{"compound": "SiO₂(101) (α-cristobalite, 4.9 Si-H/nm²)", "system": "reaction Si-H* + Mo(PhEt)2 → Si-Mo(PhEt)(PhEt·H)* (Mo(PhEt)2 = bis(ethylbenzene)molybdenum), in-plane cell area 1.63 nm²", "method": "rev-vdW-DF2//r2SCAN+rVV10", "remark": "r2SCAN+rVV10 missed its lab check on barriers; a lower path may exist; the saddle may be that of another motion", "activation energy Ea referenced to the adsorbed state [eV]": 1.71, "apparent barrier (transition state vs. separated reactants) [eV]": 1.18}